W2Mo, thin film exposing the (101) face, ~12 Å thick ({310} of the parent cubic lattice) by DFT (PBEsol) → theoretical E_gap 0.00 eV